Computed values

Crystal & Space group & Method & Result \\
\hline
YbB$_2$O$_4$ & Pbcn & DFT (r2SCAN) & onset of interband transitions 1.18 eV; α$_s$ (opaque sample) 88 %; luminous transmittance of a 10 nm thick film 88 %; bandwidth of hyperbolic dispersion 0.00 eV; mean interband ε″ (800–2500 nm) 0.95 \\
TiCoRhGe & F$\bar{4}$3m & DFT (r2SCAN) & onset of interband transitions 0.84 eV; α$_s$ (opaque sample) 49 %; luminous transmittance of a 10 nm thick film 14 %; mean interband ε″ (800–2500 nm) 11 \\